Relaxed structures from a DFT study of the reaction N2H4(g) + C2H5* → N2H3* + C2H6(g) (exchange with a surface group; the molecule's H atom bonds to the surface group's C atom, and the rest of the molecule stays on the surface) at a surface Ga atom on otherwise clean GaN(11-20)

They can include metastable forms and reference structures, such as a clean host or a free molecule. Learned potentials proposed many of the starting structures, and made any amorphous part.

A slab (C2Ga40H26N42), relaxed in r2SCAN+rVV10 with the first 32 atoms held:
110
Lattice="11.0051 0 0 0 10.3482 0 0 0 25" pbc="T T F"
H 3.844 2.071 6
H 9.347 2.071 6
H 1.658 4.658 6
H 7.161 4.658 6
H 3.844 7.245 6
H 9.347 7.245 6
H 1.658 9.832 6
H 7.161 9.832 6
H 1.394 2.281 6.458
H 6.897 2.281 6.458
H 4.109 4.868 6.458
H 9.611 4.868 6.458
H 1.394 7.455 6.458
H 6.897 7.455 6.458
H 4.109 10.042 6.458
H 9.611 10.042 6.458
Ga 0.917 0 7.284
Ga 6.42 0 7.284
N 0.917 1.949 7.284
N 6.42 1.949 7.284
Ga 4.585 2.587 7.284
Ga 10.088 2.587 7.284
N 4.585 4.536 7.284
N 10.088 4.536 7.284
Ga 0.917 5.174 7.284
Ga 6.42 5.174 7.284
N 0.917 7.123 7.284
N 6.42 7.123 7.284
Ga 4.585 7.761 7.284
Ga 10.088 7.761 7.284
N 4.585 9.71 7.284
N 10.088 9.71 7.284
Ga 3.648 0.025 8.858
Ga 9.155 0.024 8.873
N 3.69 1.974 8.888
N 9.192 1.971 8.891
Ga 1.856 2.61 8.871
Ga 7.362 2.622 8.871
N 1.82 4.556 8.888
N 7.305 4.566 8.907
Ga 3.651 5.208 8.87
Ga 9.137 5.198 8.87
N 9.179 7.143 8.887
N 3.682 7.151 8.896
Ga 1.85 7.792 8.864
Ga 7.35 7.786 8.875
N 1.816 9.736 8.889
N 7.328 9.734 8.882
Ga 4.621 2.628 10.433
Ga 0.889 5.188 10.443
N 0.898 7.138 10.434
N 4.6 9.744 10.425
Ga 0.902 0.024 10.47
Ga 6.44 0.034 10.453
N 0.936 1.977 10.459
N 6.455 1.989 10.469
Ga 10.101 2.61 10.461
N 4.577 4.575 10.469
N 10.055 4.561 10.462
Ga 6.42 5.218 10.515
N 6.429 7.162 10.458
Ga 4.6 7.792 10.473
Ga 10.062 7.78 10.467
N 10.076 9.729 10.458
Ga 3.671 0.034 12.012
N 3.682 1.987 12.034
Ga 3.658 5.239 12.049
Ga 1.824 7.782 12.024
N 1.859 9.72 12.03
Ga 9.207 0.009 12.121
N 9.189 1.952 12.074
Ga 1.851 2.584 12.102
Ga 7.386 2.649 12.11
N 1.851 4.542 12.052
N 7.286 4.583 12.13
Ga 9.117 5.17 12.112
N 9.122 7.125 12.088
N 3.638 7.166 12.069
Ga 7.269 7.768 12.148
N 7.379 9.723 12.056
Ga 6.296 0.156 13.391
Ga 4.796 2.667 13.401
Ga 10.327 2.656 13.441
Ga 0.705 5.277 13.378
Ga 10.214 7.904 13.438
Ga 0.919 0.02 13.608
N 4.583 4.536 13.626
N 10.085 4.472 13.626
N 0.886 7.093 13.597
Ga 4.608 7.958 13.572
N 4.6 9.834 13.585
N 0.997 1.9 13.681
N 6.468 1.967 13.657
N 6.289 7.181 13.653
N 10.152 9.715 13.659
Ga 6.482 5.307 13.838
H 4.07 4.769 14.475
H 2.027 7.609 14.678
H 3.292 10.05 14.667
N 2.409 9.573 15.027
N 2.847 8.175 15.056
H 7.777 3.782 15.43
C 7.242 4.724 15.565
H 9.041 5.921 15.585
H 3.061 7.919 16.016
H 2.193 9.879 15.972
H 6.397 4.499 16.231
C 8.141 5.787 16.194
H 7.637 6.754 16.261
H 8.476 5.508 17.2

A slab (C2Ga40H26N42), relaxed in r2SCAN+rVV10 with the first 32 atoms held:
110
Lattice="11.0051 0 0 0 10.3482 0 0 0 25" pbc="T T F"
H 3.844 2.071 6
H 9.347 2.071 6
H 1.658 4.658 6
H 7.161 4.658 6
H 3.844 7.245 6
H 9.347 7.245 6
H 1.658 9.832 6
H 7.161 9.832 6
H 1.394 2.281 6.458
H 6.897 2.281 6.458
H 4.109 4.868 6.458
H 9.611 4.868 6.458
H 1.394 7.455 6.458
H 6.897 7.455 6.458
H 4.109 10.042 6.458
H 9.611 10.042 6.458
Ga 0.917 0 7.284
Ga 6.42 0 7.284
N 0.917 1.949 7.284
N 6.42 1.949 7.284
Ga 4.585 2.587 7.284
Ga 10.088 2.587 7.284
N 4.585 4.536 7.284
N 10.088 4.536 7.284
Ga 0.917 5.174 7.284
Ga 6.42 5.174 7.284
N 0.917 7.123 7.284
N 6.42 7.123 7.284
Ga 4.585 7.761 7.284
Ga 10.088 7.761 7.284
N 4.585 9.71 7.284
N 10.088 9.71 7.284
Ga 3.649 0.024 8.868
Ga 9.146 0.026 8.868
N 3.686 1.971 8.887
N 9.188 1.972 8.89
Ga 1.857 2.615 8.867
Ga 7.357 2.621 8.871
N 1.821 4.561 8.891
N 7.308 4.565 8.904
Ga 3.655 5.207 8.87
Ga 9.138 5.2 8.868
N 3.689 7.149 8.894
N 9.186 7.145 8.889
Ga 1.858 7.786 8.869
Ga 7.353 7.784 8.875
N 1.816 9.733 8.89
N 7.319 9.732 8.886
Ga 0.899 0.03 10.45
Ga 4.611 2.611 10.442
Ga 0.894 5.202 10.447
N 4.573 9.744 10.449
Ga 6.415 0.025 10.457
N 0.933 1.982 10.455
N 6.445 1.978 10.46
Ga 10.096 2.615 10.456
N 4.58 4.56 10.462
N 10.064 4.565 10.457
Ga 6.42 5.209 10.512
N 0.917 7.153 10.454
N 6.439 7.154 10.456
Ga 4.607 7.792 10.473
Ga 10.081 7.79 10.462
N 10.068 9.741 10.458
N 3.668 1.971 12.049
Ga 3.669 5.231 12.041
Ga 3.662 0.011 12.09
Ga 9.146 0.013 12.101
N 9.177 1.961 12.073
Ga 1.855 2.616 12.085
Ga 7.362 2.627 12.104
N 1.848 4.564 12.058
N 7.308 4.562 12.112
Ga 9.126 5.189 12.095
N 9.166 7.138 12.081
N 3.66 7.153 12.052
Ga 1.853 7.786 12.064
Ga 7.306 7.756 12.137
N 1.832 9.73 12.058
N 7.341 9.714 12.058
Ga 6.226 0.108 13.414
Ga 0.74 0.158 13.421
Ga 4.778 2.664 13.418
Ga 10.276 2.733 13.432
Ga 0.733 5.32 13.406
Ga 10.265 7.904 13.441
N 6.438 1.925 13.637
N 0.947 1.966 13.65
N 4.597 4.529 13.604
N 10.086 4.544 13.634
N 6.384 7.136 13.645
Ga 4.687 7.86 13.565
N 4.549 9.735 13.648
N 0.955 7.136 13.671
N 10.088 9.716 13.652
Ga 6.511 5.26 13.817
H 4.108 4.816 14.457
H 2.497 7.36 14.816
N 3.463 7.456 15.198
H 7.759 3.704 15.418
C 7.201 4.631 15.563
H 8.979 5.849 15.716
H 3.511 8.321 15.737
N 3.769 6.287 15.978
H 6.334 4.353 16.178
H 4.767 6.308 16.174
C 8.053 5.681 16.275
H 7.541 6.645 16.345
H 3.277 6.327 16.865
H 8.338 5.373 17.287

A slab (C2Ga40H26N42), relaxed in r2SCAN+rVV10 with the first 32 atoms held:
110
Lattice="11.0051 0 0 0 10.3482 0 0 0 25" pbc="T T F"
H 3.844 2.071 6
H 9.347 2.071 6
H 1.658 4.658 6
H 7.161 4.658 6
H 3.844 7.245 6
H 9.347 7.245 6
H 1.658 9.832 6
H 7.161 9.832 6
H 1.394 2.281 6.458
H 6.897 2.281 6.458
H 4.109 4.868 6.458
H 9.611 4.868 6.458
H 1.394 7.455 6.458
H 6.897 7.455 6.458
H 4.109 10.042 6.458
H 9.611 10.042 6.458
Ga 0.917 0 7.284
Ga 6.42 0 7.284
N 0.917 1.949 7.284
N 6.42 1.949 7.284
Ga 4.585 2.587 7.284
Ga 10.088 2.587 7.284
N 4.585 4.536 7.284
N 10.088 4.536 7.284
Ga 0.917 5.174 7.284
Ga 6.42 5.174 7.284
N 0.917 7.123 7.284
N 6.42 7.123 7.284
Ga 4.585 7.761 7.284
Ga 10.088 7.761 7.284
N 4.585 9.71 7.284
N 10.088 9.71 7.284
Ga 3.649 0.023 8.868
Ga 9.146 0.025 8.868
N 3.686 1.972 8.888
N 9.189 1.971 8.889
Ga 1.857 2.615 8.867
Ga 7.358 2.622 8.871
N 1.821 4.56 8.89
N 7.307 4.564 8.904
Ga 3.655 5.207 8.872
Ga 9.137 5.2 8.867
N 3.689 7.15 8.896
N 9.186 7.145 8.888
Ga 1.858 7.786 8.869
Ga 7.352 7.784 8.873
N 1.817 9.733 8.889
N 7.32 9.732 8.885
Ga 4.612 2.613 10.443
Ga 0.893 5.202 10.445
N 6.436 7.154 10.45
N 4.574 9.744 10.449
Ga 0.9 0.029 10.45
Ga 6.415 0.026 10.455
N 0.934 1.981 10.455
N 6.445 1.979 10.459
Ga 10.097 2.614 10.456
N 4.576 4.562 10.469
N 10.063 4.564 10.455
Ga 6.418 5.21 10.514
N 0.918 7.152 10.454
Ga 4.605 7.791 10.48
Ga 10.081 7.787 10.461
N 10.071 9.739 10.456
Ga 3.665 5.237 12.046
Ga 3.664 0.009 12.086
Ga 9.149 0.011 12.096
N 3.669 1.972 12.05
N 9.177 1.957 12.069
Ga 1.855 2.613 12.085
Ga 7.364 2.629 12.102
N 1.848 4.561 12.058
N 7.298 4.563 12.115
Ga 9.117 5.186 12.091
N 9.162 7.136 12.076
N 3.66 7.157 12.066
Ga 1.851 7.785 12.067
Ga 7.302 7.757 12.128
N 1.835 9.73 12.059
N 7.345 9.714 12.053
Ga 6.242 0.106 13.416
Ga 0.742 0.152 13.425
Ga 4.788 2.658 13.415
Ga 10.273 2.724 13.433
Ga 0.712 5.314 13.392
Ga 10.252 7.901 13.442
N 6.447 1.925 13.636
N 4.593 4.53 13.621
N 10.075 4.533 13.626
N 6.383 7.14 13.63
Ga 4.684 7.86 13.601
N 4.561 9.742 13.64
N 10.087 9.714 13.649
N 0.947 1.962 13.65
N 0.94 7.126 13.662
Ga 6.525 5.274 13.837
H 4.086 4.755 14.476
H 2.5 7.186 14.764
N 3.407 7.467 15.193
H 7.775 3.707 15.423
H 3.525 9.431 15.379
C 7.227 4.641 15.568
H 9.005 5.869 15.683
H 3.733 6.742 15.826
N 3.21 8.664 15.985
H 2.212 8.763 16.148
H 6.365 4.383 16.197
C 8.094 5.691 16.262
H 7.572 6.646 16.358
H 8.405 5.374 17.263

A slab (C2Ga40H26N42), relaxed in r2SCAN+rVV10 with the first 32 atoms held:
110
Lattice="11.0051 0 0 0 10.3482 0 0 0 25" pbc="T T F"
H 3.844 2.071 6
H 9.347 2.071 6
H 1.658 4.658 6
H 7.161 4.658 6
H 3.844 7.245 6
H 9.347 7.245 6
H 1.658 9.832 6
H 7.161 9.832 6
H 1.394 2.281 6.458
H 6.897 2.281 6.458
H 4.109 4.868 6.458
H 9.611 4.868 6.458
H 1.394 7.455 6.458
H 6.897 7.455 6.458
H 4.109 10.042 6.458
H 9.611 10.042 6.458
Ga 0.917 0 7.284
Ga 6.42 0 7.284
N 0.917 1.949 7.284
N 6.42 1.949 7.284
Ga 4.585 2.587 7.284
Ga 10.088 2.587 7.284
N 4.585 4.536 7.284
N 10.088 4.536 7.284
Ga 0.917 5.174 7.284
Ga 6.42 5.174 7.284
N 0.917 7.123 7.284
N 6.42 7.123 7.284
Ga 4.585 7.761 7.284
Ga 10.088 7.761 7.284
N 4.585 9.71 7.284
N 10.088 9.71 7.284
Ga 3.653 0.028 8.872
Ga 9.149 0.03 8.861
N 3.675 1.975 8.884
N 9.186 1.974 8.888
Ga 1.846 2.614 8.873
Ga 7.356 2.621 8.862
N 1.816 4.56 8.893
N 7.303 4.566 8.906
Ga 3.649 5.203 8.872
Ga 9.139 5.194 8.871
N 3.69 7.147 8.895
N 9.188 7.14 8.884
Ga 1.859 7.786 8.87
Ga 7.358 7.791 8.868
N 1.826 9.731 8.887
N 7.32 9.737 8.893
N 6.411 1.981 10.431
Ga 4.581 2.617 10.443
N 6.435 7.166 10.449
Ga 10.104 7.77 10.446
N 10.099 9.722 10.43
Ga 0.928 0.023 10.458
Ga 6.415 0.027 10.478
N 0.925 1.972 10.458
Ga 10.092 2.609 10.473
N 4.566 4.571 10.478
N 10.064 4.56 10.458
Ga 0.893 5.198 10.457
Ga 6.411 5.222 10.508
N 0.944 7.15 10.462
Ga 4.606 7.806 10.457
N 4.573 9.753 10.463
Ga 9.165 0.009 12.021
N 9.144 1.948 12.036
Ga 7.337 2.643 12.025
N 9.17 7.112 12.049
Ga 3.707 0.027 12.131
N 3.622 1.981 12.055
Ga 1.785 2.609 12.117
N 1.833 4.554 12.069
N 7.292 4.576 12.105
Ga 3.64 5.245 12.051
Ga 9.13 5.153 12.108
N 3.684 7.172 12.084
Ga 1.86 7.775 12.111
Ga 7.347 7.775 12.099
N 1.871 9.724 12.079
N 7.357 9.734 12.063
Ga 0.771 0.145 13.429
Ga 4.722 2.71 13.386
Ga 0.676 5.259 13.422
Ga 10.279 7.849 13.4
Ga 4.835 7.956 13.429
Ga 6.426 0.16 13.587
N 6.386 2.033 13.573
Ga 10.087 2.601 13.61
N 4.568 4.577 13.63
N 0.931 7.073 13.648
N 6.454 7.145 13.641
N 10.113 9.672 13.592
N 0.862 1.954 13.664
N 10.035 4.476 13.662
N 4.678 9.774 13.667
Ga 6.505 5.262 13.813
H 4.06 4.847 14.471
H 8.948 10.157 14.648
H 7.707 2.265 14.671
N 8.126 0.375 15.027
N 8.576 1.772 15.024
H 8.197 4.495 15.552
C 7.123 4.694 15.611
H 6.62 3.763 15.892
H 7.901 0.099 15.978
H 8.766 2.067 15.977
H 7.339 6.718 16.37
C 6.848 5.784 16.649
H 5.78 6.009 16.73
H 7.195 5.504 17.649

A slab (C2Ga40H26N42), relaxed in r2SCAN+rVV10 with the first 32 atoms held:
110
Lattice="11.0051 0 0 0 10.3482 0 0 0 25" pbc="T T F"
H 3.844 2.071 6
H 9.347 2.071 6
H 1.658 4.658 6
H 7.161 4.658 6
H 3.844 7.245 6
H 9.347 7.245 6
H 1.658 9.832 6
H 7.161 9.832 6
H 1.394 2.281 6.458
H 6.897 2.281 6.458
H 4.109 4.868 6.458
H 9.611 4.868 6.458
H 1.394 7.455 6.458
H 6.897 7.455 6.458
H 4.109 10.042 6.458
H 9.611 10.042 6.458
Ga 0.917 0 7.284
Ga 6.42 0 7.284
N 0.917 1.949 7.284
N 6.42 1.949 7.284
Ga 4.585 2.587 7.284
Ga 10.088 2.587 7.284
N 4.585 4.536 7.284
N 10.088 4.536 7.284
Ga 0.917 5.174 7.284
Ga 6.42 5.174 7.284
N 0.917 7.123 7.284
N 6.42 7.123 7.284
Ga 4.585 7.761 7.284
Ga 10.088 7.761 7.284
N 4.585 9.71 7.284
N 10.088 9.71 7.284
Ga 3.648 0.032 8.869
Ga 9.144 0.026 8.866
N 3.691 1.977 8.896
N 9.187 1.971 8.887
Ga 1.861 2.615 8.867
Ga 7.354 2.622 8.871
N 1.82 4.56 8.892
N 7.309 4.566 8.903
Ga 3.655 5.199 8.874
Ga 9.14 5.199 8.869
N 3.685 7.145 8.891
N 9.188 7.145 8.888
Ga 1.856 7.786 8.869
Ga 7.356 7.783 8.87
N 1.818 9.733 8.888
N 7.318 9.731 8.886
Ga 0.897 0.029 10.445
N 6.433 7.152 10.447
Ga 6.41 0.033 10.45
N 0.931 1.981 10.455
N 6.442 1.98 10.455
Ga 4.608 2.611 10.476
Ga 10.095 2.617 10.451
N 4.577 4.563 10.469
N 10.068 4.566 10.456
Ga 0.899 5.203 10.455
Ga 6.419 5.203 10.512
N 0.929 7.154 10.455
Ga 4.604 7.791 10.452
Ga 10.092 7.785 10.459
N 4.568 9.743 10.458
N 10.068 9.738 10.454
N 7.333 9.71 12.047
Ga 3.65 0.033 12.087
Ga 9.138 0.017 12.087
N 3.674 1.981 12.074
N 9.173 1.961 12.06
Ga 1.861 2.614 12.075
Ga 7.343 2.628 12.108
N 1.851 4.561 12.069
N 7.306 4.565 12.11
Ga 3.678 5.215 12.061
Ga 9.126 5.181 12.095
N 9.165 7.132 12.067
N 3.66 7.151 12.063
Ga 1.846 7.785 12.091
Ga 7.329 7.754 12.105
N 1.831 9.731 12.056
Ga 0.718 0.131 13.409
Ga 6.25 0.13 13.411
Ga 10.263 2.727 13.419
Ga 0.731 5.334 13.415
Ga 4.786 7.913 13.419
Ga 10.247 7.901 13.44
N 0.937 1.946 13.647
N 6.43 1.936 13.615
Ga 4.698 2.632 13.588
N 4.602 4.545 13.625
N 10.091 4.533 13.628
N 6.415 7.137 13.636
N 10.06 9.717 13.646
N 0.925 7.141 13.65
N 4.549 9.733 13.668
Ga 6.503 5.247 13.82
H 4.091 4.819 14.465
H 2.024 2.431 15.136
H 3.816 0.894 15.164
N 3.929 1.908 15.324
H 7.763 3.702 15.422
C 7.221 4.641 15.559
H 9.007 5.856 15.661
N 2.766 2.594 15.841
H 4.695 2.03 15.982
H 6.353 4.403 16.191
C 8.095 5.692 16.242
H 7.578 6.651 16.327
H 2.471 2.117 16.69
H 8.406 5.385 17.247

A slab (C2Ga40H26N42), relaxed in r2SCAN+rVV10 with the first 32 atoms held:
110
Lattice="11.0051 0 0 0 10.3482 0 0 0 25" pbc="T T F"
H 3.844 2.071 6
H 9.347 2.071 6
H 1.658 4.658 6
H 7.161 4.658 6
H 3.844 7.245 6
H 9.347 7.245 6
H 1.658 9.832 6
H 7.161 9.832 6
H 1.394 2.281 6.458
H 6.897 2.281 6.458
H 4.109 4.868 6.458
H 9.611 4.868 6.458
H 1.394 7.455 6.458
H 6.897 7.455 6.458
H 4.109 10.042 6.458
H 9.611 10.042 6.458
Ga 0.917 0 7.284
Ga 6.42 0 7.284
N 0.917 1.949 7.284
N 6.42 1.949 7.284
Ga 4.585 2.587 7.284
Ga 10.088 2.587 7.284
N 4.585 4.536 7.284
N 10.088 4.536 7.284
Ga 0.917 5.174 7.284
Ga 6.42 5.174 7.284
N 0.917 7.123 7.284
N 6.42 7.123 7.284
Ga 4.585 7.761 7.284
Ga 10.088 7.761 7.284
N 4.585 9.71 7.284
N 10.088 9.71 7.284
Ga 3.653 0.028 8.872
Ga 9.148 0.03 8.861
N 3.675 1.975 8.884
N 9.187 1.974 8.888
Ga 1.846 2.614 8.873
Ga 7.356 2.621 8.862
N 1.817 4.56 8.894
N 7.303 4.566 8.906
Ga 3.649 5.203 8.872
Ga 9.139 5.194 8.872
N 3.689 7.147 8.895
N 9.188 7.14 8.884
Ga 1.859 7.786 8.87
Ga 7.358 7.791 8.868
N 1.825 9.731 8.887
N 7.319 9.737 8.893
N 6.412 1.981 10.43
Ga 4.581 2.618 10.442
N 6.435 7.166 10.449
Ga 10.104 7.77 10.446
N 10.099 9.722 10.43
Ga 0.927 0.023 10.458
Ga 6.415 0.027 10.478
N 0.925 1.972 10.458
Ga 10.092 2.61 10.473
N 4.566 4.571 10.478
N 10.064 4.56 10.459
Ga 0.894 5.198 10.458
Ga 6.412 5.223 10.508
N 0.943 7.15 10.462
Ga 4.606 7.805 10.456
N 4.573 9.753 10.463
Ga 9.165 0.008 12.021
N 9.144 1.948 12.036
Ga 7.337 2.645 12.024
N 9.169 7.112 12.049
Ga 3.705 0.027 12.131
N 3.622 1.981 12.054
Ga 1.786 2.609 12.117
N 1.836 4.554 12.071
N 7.291 4.577 12.107
Ga 3.644 5.245 12.053
Ga 9.129 5.153 12.109
N 3.683 7.172 12.083
Ga 1.859 7.775 12.11
Ga 7.346 7.776 12.1
N 1.87 9.723 12.079
N 7.356 9.734 12.062
Ga 0.77 0.144 13.429
Ga 4.722 2.708 13.386
Ga 0.677 5.259 13.423
Ga 10.278 7.848 13.4
Ga 4.833 7.958 13.426
Ga 6.425 0.16 13.586
N 6.388 2.033 13.57
Ga 10.089 2.601 13.607
N 4.573 4.576 13.634
N 0.93 7.073 13.648
N 6.451 7.146 13.642
N 10.112 9.672 13.593
N 0.862 1.953 13.664
N 10.036 4.475 13.661
N 4.676 9.776 13.667
Ga 6.505 5.261 13.82
H 4.056 4.84 14.471
H 8.941 10.147 14.647
H 7.705 2.258 14.679
N 8.117 0.364 15.026
N 8.571 1.759 15.031
H 8.154 4.274 15.516
C 7.177 4.751 15.618
H 7.89 0.085 15.976
H 8.766 2.045 15.986
H 5.992 2.972 16.077
H 7.386 5.721 16.083
C 6.234 3.948 16.51
H 5.284 4.469 16.666
H 6.652 3.767 17.507

A slab (Ga40H20N42), relaxed in r2SCAN+rVV10 with the first 32 atoms held:
102
Lattice="11.0051 0 0 0 10.3482 0 0 0 25" pbc="T T F"
H 3.844 2.071 6
H 9.347 2.071 6
H 1.658 4.658 6
H 7.161 4.658 6
H 3.844 7.245 6
H 9.347 7.245 6
H 1.658 9.832 6
H 7.161 9.832 6
H 1.394 2.281 6.458
H 6.897 2.281 6.458
H 4.109 4.868 6.458
H 9.611 4.868 6.458
H 1.394 7.455 6.458
H 6.897 7.455 6.458
H 4.109 10.042 6.458
H 9.611 10.042 6.458
Ga 0.917 0 7.284
Ga 6.42 0 7.284
N 0.917 1.949 7.284
N 6.42 1.949 7.284
Ga 4.585 2.587 7.284
Ga 10.088 2.587 7.284
N 4.585 4.536 7.284
N 10.088 4.536 7.284
Ga 0.917 5.174 7.284
Ga 6.42 5.174 7.284
N 0.917 7.123 7.284
N 6.42 7.123 7.284
Ga 4.585 7.761 7.284
Ga 10.088 7.761 7.284
N 4.585 9.71 7.284
N 10.088 9.71 7.284
Ga 3.652 0.03 8.875
Ga 9.154 0.032 8.867
N 3.671 1.977 8.881
N 9.187 1.975 8.888
Ga 1.839 2.61 8.876
Ga 7.358 2.608 8.862
N 1.813 4.56 8.895
N 7.313 4.559 8.886
Ga 3.639 5.203 8.864
Ga 9.148 5.194 8.87
N 3.693 7.147 8.901
N 9.19 7.14 8.887
Ga 1.858 7.789 8.874
Ga 7.364 7.8 8.869
N 1.826 9.732 8.89
N 7.319 9.74 8.899
N 0.913 1.966 10.45
N 6.404 1.981 10.424
Ga 4.574 2.61 10.443
Ga 6.404 5.229 10.434
N 10.101 9.72 10.432
Ga 0.932 0.018 10.472
Ga 6.419 0.029 10.495
Ga 10.081 2.599 10.493
N 4.564 4.574 10.476
N 10.063 4.555 10.452
Ga 0.886 5.199 10.458
N 0.951 7.15 10.47
N 6.441 7.172 10.465
Ga 4.607 7.816 10.461
Ga 10.11 7.774 10.453
N 4.575 9.756 10.468
Ga 9.179 0.012 12.042
N 9.132 1.946 12.04
N 3.58 1.982 12.036
Ga 7.334 2.612 12.038
N 7.311 4.561 12.028
Ga 3.593 5.251 12.019
Ga 3.714 0.031 12.142
Ga 1.737 2.6 12.123
N 1.819 4.547 12.07
Ga 9.16 5.144 12.111
N 9.175 7.104 12.054
N 3.704 7.176 12.105
Ga 1.86 7.777 12.131
Ga 7.381 7.807 12.103
N 1.882 9.724 12.098
N 7.358 9.745 12.088
Ga 4.679 2.667 13.371
Ga 0.648 5.223 13.442
Ga 6.324 5.33 13.418
Ga 10.304 7.834 13.409
Ga 0.763 0.167 13.451
Ga 4.835 8 13.452
N 6.357 2.103 13.565
N 4.563 4.565 13.628
N 10.134 9.643 13.573
Ga 6.507 0.249 13.655
N 0.819 1.976 13.656
Ga 9.959 2.54 13.748
N 10.005 4.455 13.666
N 0.946 7.037 13.653
N 6.459 7.127 13.677
N 4.742 9.809 13.668
H 4.09 4.898 14.465
H 8.861 10.098 14.753
N 8.137 0.447 15.025
N 8.801 1.766 15.134
H 7.782 0.233 15.953
H 9.356 1.689 15.985

A slab (Ga40H20N42), relaxed in r2SCAN+rVV10 with the first 32 atoms held:
102
Lattice="11.0051 0 0 0 10.3482 0 0 0 25" pbc="T T F"
H 3.844 2.071 6
H 9.347 2.071 6
H 1.658 4.658 6
H 7.161 4.658 6
H 3.844 7.245 6
H 9.347 7.245 6
H 1.658 9.832 6
H 7.161 9.832 6
H 1.394 2.281 6.458
H 6.897 2.281 6.458
H 4.109 4.868 6.458
H 9.611 4.868 6.458
H 1.394 7.455 6.458
H 6.897 7.455 6.458
H 4.109 10.042 6.458
H 9.611 10.042 6.458
Ga 0.917 0 7.284
Ga 6.42 0 7.284
N 0.917 1.949 7.284
N 6.42 1.949 7.284
Ga 4.585 2.587 7.284
Ga 10.088 2.587 7.284
N 4.585 4.536 7.284
N 10.088 4.536 7.284
Ga 0.917 5.174 7.284
Ga 6.42 5.174 7.284
N 0.917 7.123 7.284
N 6.42 7.123 7.284
Ga 4.585 7.761 7.284
Ga 10.088 7.761 7.284
N 4.585 9.71 7.284
N 10.088 9.71 7.284
Ga 3.646 0.033 8.861
Ga 9.161 0.03 8.88
N 3.683 1.977 8.885
N 9.178 1.975 8.883
Ga 1.849 2.609 8.866
Ga 7.351 2.608 8.872
N 1.809 4.56 8.894
N 7.314 4.558 8.889
Ga 3.639 5.194 8.866
Ga 9.146 5.204 8.868
N 3.687 7.138 8.889
N 9.195 7.149 8.898
Ga 1.854 7.798 8.873
Ga 7.366 7.79 8.87
N 1.816 9.74 8.9
N 7.33 9.731 8.888
N 0.899 1.982 10.427
N 6.422 1.965 10.446
Ga 0.883 5.218 10.448
Ga 6.402 5.207 10.444
Ga 4.61 7.782 10.444
N 4.598 9.725 10.429
Ga 0.911 0.03 10.498
Ga 6.439 0.018 10.466
Ga 4.588 2.594 10.478
Ga 10.069 2.615 10.46
N 4.57 4.557 10.468
N 10.049 4.575 10.466
N 0.935 7.166 10.463
N 6.452 7.154 10.47
Ga 10.103 7.808 10.47
N 10.077 9.752 10.471
Ga 3.66 0.024 12.022
N 3.636 1.965 12.023
Ga 1.814 2.611 12.046
Ga 3.612 5.171 12.038
N 9.101 1.977 12.056
Ga 7.268 2.585 12.114
N 7.303 4.535 12.056
N 1.809 4.566 12.055
Ga 9.127 5.223 12.099
N 3.672 7.111 12.058
N 9.198 7.17 12.101
Ga 1.856 7.806 12.108
Ga 7.378 7.781 12.122
N 1.852 9.747 12.09
N 7.391 9.723 12.092
Ga 9.236 0.038 12.157
Ga 6.294 0.158 13.438
Ga 10.186 2.776 13.398
Ga 0.685 5.317 13.424
Ga 6.249 5.255 13.426
Ga 4.789 7.881 13.389
Ga 10.327 7.967 13.473
N 6.318 1.971 13.644
N 0.842 2.08 13.568
N 4.63 9.686 13.569
Ga 0.973 0.225 13.679
N 4.536 4.438 13.666
N 10.005 4.588 13.663
N 0.965 7.115 13.663
N 6.42 7.061 13.657
N 10.227 9.779 13.679
Ga 4.472 2.419 13.751
H 4.079 4.854 14.479
H 3.401 10.204 14.726
H 2.388 2.415 14.942
N 2.629 0.477 15.05
N 3.212 1.833 15.115
H 2.405 0.224 16.008
